Computed values

At the G0W0+BSE level, ordered Mg0.5Zn0.5Se0.25Te0.75 [P-4m2, tetragonal] shows a median photon energy of the optical transitions of 5.316 eV.
At the HLE17 level, CSe [Pnma, orthorhombic] (at 0.5 GPa) shows a median photon energy of the optical transitions of 5.048 eV.
According to optB86b-vdW, CoRb3H6 [Fm-3m, cubic] has a median photon energy of the optical transitions of 6.121 eV.
At the r2SCAN level, Pb3Mg2S3Se2 [R-3m, rhombohedral] shows a median photon energy of the optical transitions of 4.072 eV.
At the r2SCAN level, CdCu2SiS4 [I-42m, tetragonal] shows a median photon energy of the optical transitions of 5.773 eV.
According to PBEsol, AgBaPO4 [P-42c, tetragonal] has a median photon energy of the optical transitions of 9.688 eV.
According to r2SCAN, wolframite NbInO4 (+0.5% uniaxial strain along [010]) has a median photon energy of the optical transitions of 7.477 eV, an E_strain of 0.163 meV/atom and a σ_uniaxial (tensile > 0) of 0.815 GPa.
According to r²SCAN+D3(BJ), HCl3 [P21/m, monoclinic] has a median photon energy of the optical transitions of 11.14 eV.
According to mBJ, CaHF [F-43m, cubic] has a median photon energy of the optical transitions of 11.72 eV.
At the r2SCAN level, scheelite-type LuVO4 [I41/a] (+1% uniaxial strain along [110]) shows a median photon energy of the optical transitions of 6.844 eV, an E_strain of 0.532 meV/atom and a σ_uniaxial (tensile > 0) of 1.764 GPa.
At the mBEEF level, LiRbGeF6 [P312, trigonal] shows a median photon energy of the optical transitions of 16.67 eV.
At the N12 level, PdTeO3 [P21/m] (+2% biaxial strain in the (001) plane) shows a median photon energy of the optical transitions of 4.600 eV.
At the PBEsol level, HfGeO4 [I41/a, tetragonal] (+2.4% biaxial strain in the (110) plane) shows a median photon energy of the optical transitions of 8.945 eV and a mean biaxial stress (tension positive) of 8.258 GPa.
According to r2SCAN, AsAlNSb [P3m1, trigonal] has a median photon energy of the optical transitions of 2.212 eV.
At the mBJ level, CS2 [Cmce, orthorhombic] (at 2 GPa) shows a median photon energy of the optical transitions of 4.596 eV.
According to r2SCAN, foordite (Nb2SnO6) has a median photon energy of the optical transitions of 5.856 eV.